Computed values

Pd<sub>3</sub>Tl<sub>7</sub> in P6<sub>3</sub>mc, #186 was studied in r²SCAN, where its density equals 12.18 g/cm^3, its decomposition energy (negative if stable) equals 62 meV/atom, its cohesive energy of the solid equals 2.78 eV per atom and its density of states at the Fermi energy equals 0.43 per eV per atom.

Within GGA-PBEsol, LiCu<sub>2</sub>VS<sub>4</sub> in P-42m, #111 is found to have a density of 3.27 g/cm^3.